Calculated properties

Within r2SCAN, Ti_Si at the (110) twin boundary of MnP-type NiSi (optimal segregation site, A = 0.68 nm² per solute atom) is found to have a shortest Ti-Ni distance from the solute of 2.42 angstrom, a shortest Ti-Si distance from the solute of 2.49 angstrom, a Bader charge of the titanium solute of 1.42 e and a site volume of the Ti solute from Voronoi tessellation of 12.9 Å³.